DFT results

PtZnO2 in P4/nmm was studied in rev-vdW-DF2, where its calculated smallest direct gap equals 0.811 eV.

Carbon-site nitrogen in SiC in I-4m2 (biaxial ε∥ = +1% on (001), doping level 1/16) was studied in DFT-PBE, where its lattice constant a equals 3.133 Å, its lattice constant c equals 4.319 Å, its mean distance from the doped site to its 4 nearest neighbours equals 1.931 Å and its change in volume per atom equals -0.609 %.

Within PBEsol+D3, a (11-20)-oriented surface of wurtzite CdS in P63mc (slab thickness = 8.3 Å) is found to have an electron affinity of 4.00 eV. In experiments on CdS (P63mc), the electron affinity is 4.5 eV (n-type).

Within PET-OMat-S (machine-learned potential), copper-site lithium in LTO La2CuO4 (site fraction 1/4) is found to have a substitution energy of -2.64 eV.

Within revPBE, ordered Mg0.8Zn0.1Cd0.1O in C2/m (remark: doubtful: it includes the strain energy of another functional's geometry) is found to have an energy of formation of -2.29 eV per atom.

Oxygen-site chlorine in tetragonal scheelite BiVO4 (12.5% Cl-doped) was studied in DFT (LDA), where its net spin moment of the cell equals 1 μB and its largest spin moment on one atom equals 1.002 μB.

Within DFT (r2SCAN), ordered Hf0.5Zr0.25Ti0.25O2 in P-42m (remark: doubtful: it includes the strain energy of another functional's geometry) is found to have an energy of mixing from HfZrO4 and HfTiO4 in the Pban structure of -8.920 meV/atom.

Within DFT-PBEsol, calcium-site sodium in CsCaH3 in R-3m (-1% biaxial strain in the (111) plane (indexed on the ordered cell), 1 in 7) is found to have a net spin moment of the cell of 1 μB and a largest spin moment on one atom of 0.100 μB.